{"formula": "rhombohedral In2Ga3N3Bi2", "sg": "R3m, No. 160", "xc": "r2SCAN", "remark": "without LO-TO splitting", "highest Γ-point phonon frequency [1/cm]": 695}